Calculated properties

Crystal  Symmetry  Case  Method  Isotropic ¹³C hyperfine coupling a [MHz]  Axial ¹³C hyperfine coupling b (A∥ = a + 2b) [MHz]  Net spin on the atom (in its Voronoi cell) [electrons]  Net s spin on the atom (in its PAW sphere) [electrons]  Net p spin on the atom (in its PAW sphere) [electrons]
4H-CSi  -  Be incorporated on the Si sublattice next to vanadium incorporated on the Si sublattice, 4H polytype, charge -2, spin 1/2, on the hexagonal site of Si and the quasi-cubic site of Si, about Cs symmetry, nucleus: C with 3 Si at 1.86 to 1.87 Å and 1 V at 2.09 Å, 2.09 Å from the atom with the most spin  HSE06  -20.4  -0.87  -0.001  -0.003  -0.012
cubic C  Fd-3m  Be_{C}–Mg_{C} complex, charge +1, spin 1/2, about Cs symmetry, nucleus: C with 4 C at 1.48 to 1.55 Å, 1.48 Å from the atom with the most spin, mean of 2 alike  HSE06  -15.1  1.60  0.000  -0.002  -0.005